First-principles data

Au2K6SeS3 [R3] was studied in r2SCAN meta-GGA, where its CBM effective mass equals 0.50 m_0.
ZnMgGeS4 [I-4] (+2.4% uniaxial strain along [110]) was studied in HSE06 hybrid DFT, where its calculated Eg (direct) equals 3.429 eV.
LuB2C2 [I4/mcm] was studied in r2SCAN meta-GGA, where its electrical resistivity at 300 K equals 16.8 μΩ-cm.
Within DFT (PBEsol), CuAs3O8 [C2/m] is found to have a lowest zone-centre optic mode frequency (negative when imaginary) of 17.17 cm-1.
Within r2SCAN meta-GGA, KZnSH [R-3m] is found to have a formation energy per atom of -0.81 eV atom⁻¹.
Within r2SCAN meta-GGA, rubidium tantalate (RbTaO3) [Cmmm] is found to have a CBM effective mass of 0.49 m_0.
Within DFT (PBEsol), AlAcLi2Se3S [Cm] (remark: without LO-TO splitting) is found to have a highest-frequency Γ mode without LO–TO splitting of 424 cm-1.
LaAuPdGe2 [I-4m2] was studied in r2SCAN meta-GGA, where its product of resistivity and electron mean free path along the c direction equals 9.793 10⁻¹⁶ Ω m².